Computed values

the reaction Ru(EtCp)(dmpd)* → Ru(cyclo[C(CHCH3)CHCHCHCH])(dmpd)* + H* on Ru(0001) precovered with 7.5 NH per nm², 1.59 nm² cell, dmpd: 2,4-dimethylpentadienyl by rev-vdW-DF2 (remark: this method missed its lab check on clean surfaces' barriers; it binds differently on the clean surface) → ΔE_TS relative to the clean surface (gas-phase reference for both) 1.21 eV